Simulation summary

## hexagonal Ni<sub>6</sub>PdPt [P-6m2]
PBE results
highest magnetic moment on any atom: 0.77 μB
μ<sub>0M</sub>: 0.58 T
absolute DOS spin polarization at E<sub>F</sub>: 85 %
FM stabilisation energy against the most favourable competing order: 64 meV per magnetic atom

## rhombohedral Ag<sub>2</sub>YTe<sub>2</sub>I [R3m]
r2SCAN results
V/N: 33.0 Å³/atom

## cubic K<sub>2</sub>NaAgF<sub>6</sub> [Fm-3m]
HSE06 results
magnetic moment per atom: 0.00 μ_B/atom

## tetragonal magnesium thioindate [I-4]
r2SCAN results
crystal density: 3.55 g/cm3
ΔE vs. competing phases: 40 meV per atom
crystal binding energy relative to isolated atoms: 3.62 eV/atom
experiment: MgIn2S4 (spinel, Fd-3m): density = 4.132 g/cm³ (X-ray density)

## monoclinic CsAuS<sub>2</sub> [P2/c]
DD-r2SCANH with spin-orbit coupling results
smallest vertical gap relative to the band gap E<sub>g</sub>, both from DD-r2SCANH: 0.07 eV

## triclinic (ClO<sub>2</sub>F)<sub>2</sub>(Cl<sub>2</sub>)(ClF<sub>3</sub>)<sub>2</sub> [P-1]
HSE06 results
computed minimum direct band gap: 3.39 eV

## monoclinic CsHoF<sub>4</sub> [C2/m]
r2SCAN results
V/N: 20.1 Å³/atom

## CsNaSe [P4/nmm]
HSE06 results
computed minimum direct band gap: 3.10 eV

## trigonal aluminum fluoride oxide [P31m]
r2SCAN+D4 results
V/N: 9.2 Å³/atom

## rhombohedral ordered Cs<sub>0.5</sub>K<sub>0.5</sub>RhTe<sub>2</sub> [R-3m]
r2SCAN results
magnetic moment per atom: 0.00 μ_B/atom

## Li4Sn [R-3m]
r2SCAN results
magnetic moment per atom: 0.00 μ_B/atom

## orthorhombic Li<sub>2</sub>ZnTiO<sub>4</sub> [C222<sub>1</sub>]
r2SCAN results
enthalpy of formation: -2.52 eV/atom

## hexagonal Rh<sub>3</sub>Sn [P6<sub>3</sub>/mmc]
PBE results
elastic shear modulus: 74 GPa
E-modulus: 198 GPa

## tetragonal UNTe [P4/nmm]
HSE06 results
computed energy gap: 0.00 eV

## tetragonal YBiO<sub>2</sub>Cl<sub>2</sub> [P4mm]
HSE06 results
computed energy gap: 3.91 eV

## orthorhombic MgMnFeCl<sub>6</sub> [Pnn2]
r2SCAN+U results
remark: the magnetic order is undecided
highest magnetic moment on any atom: 4.49 μB
μ<sub>0M</sub>: 0.00 T
FM stabilisation energy against the most favourable competing order: -16 meV per magnetic atom

## NaFe4As4 [P4mm], transition: Néel
r2SCAN linear response, Monte Carlo results
Néel temperature from linear-response theory: 448 K

## Cs3NaPb8O18 [R-3m]
r2SCAN+rVV10 results
ΔE vs. competing phases: 45 meV per atom

## monoclinic manganese(II) metavanadate [C2/m]
r2SCAN+U results
enthalpy of formation: -2.28 eV/atom

## KCaSb [P4/nmm]
r2SCANh results
computed energy gap: 2.40 eV

## monoclinic Tl<sub>2</sub>HgO<sub>2</sub> [P2<sub>1</sub>/c]
r2SCAN+rVV10 results
V/N: 20.8 Å³/atom

## orthorhombic GdNiZnGa<sub>3</sub> [Pmma]
r2SCAN+rVV10 results
crystal density: 8.29 g/cm3
ΔE vs. competing phases: 35 meV per atom
crystal binding energy relative to isolated atoms: 3.85 eV/atom
DOS at the Fermi level: 0.21 per eV per atom

## rhombohedral manganese(II) tellurite [R3c]
HSE06 results
band gap narrowing due to parallel spin alignment (HSE06): 0.15 eV
HSE06 band gap in the ferromagnetic state: 2.49 eV

## monoclinic HfGePo<sub>2</sub>Te<sub>2</sub> [Cm]
vdW-DF-cx results
computed energy gap: 0.00 eV

## SbSe2I7 [P21/m]
r2SCAN+D4 results
enthalpy of formation: -0.07 eV/atom

## Al3B2P5O20 [C2], pair: Al B
PET-MAD, in a cluster expansion on structures that the potential relaxed and DFT didn't results
disordering temperature from a cluster expansion fitted to a machine-learning potential: 600 K
complete disordering temperature (MLIP-based cluster expansion): 620 K
antisite concentration at 1000 K from a cluster expansion fitted to a machine-learned potential: 60 %
cluster-expansion ordering energy based on a machine-learned interatomic potential: 9 meV per atom

## orthorhombic nickel monosilicide [Pmmn]
the RPA on formation and cohesion (on PBEsol's orbitals) results
RPA formation energy: -0.35 eV/atom
experiment: NiSi (Pnma): formation enthalpy = -86.1 kJ/mol (298 K)

## tetragonal zinc thioindate [I-4]
r2SCAN+rVV10 results
magnetic moment per atom: 0.00 μ_B/atom

## trigonal Ni<sub>2</sub>MnCl<sub>6</sub> [P-31m]
r2SCAN+U results
V/N: 22.2 Å³/atom

## hexagonal ThRhSn [P-62m]
r2SCAN results
V/N: 22.6 Å³/atom

## NaTlCl2 [Cmcm]
r2SCAN+rVV10 results
V/N: 26.2 Å³/atom

## orthorhombic NbICl<sub>3</sub> [Imm2]
r2SCAN+rVV10 results
V/N: 28.4 Å³/atom